First-principles data

With r²SCAN+rVV10 + harmonic transition-state theory on rescaled rev-vdW-DF2 geometries and vibrations, we obtain for inward diffusion of F at the Ni/Si-terminated NiSi(010) surface (axes b < a < c, the most weakly bound atom of an adsorbed layer of 5.2 F atoms/nm² (3 per cell), with the others left on the surface, from its most stable site up to 2.15 Å deep to that 2.15 to 4.3 Å deep) (remark: not checked against measurements; a host atom moved far off its site; metastable, as a structure with a displaced host atom lies lower; a whole plane shifted sideways, so it may depend on the slab's size) a log10 of the rate coefficient in 1/s at 200 °C of -1.1, a log10 of the rate coefficient in 1/s at 300 °C of 1.3 and a log10 of the rate coefficient in 1/s at 400 °C of 3.0.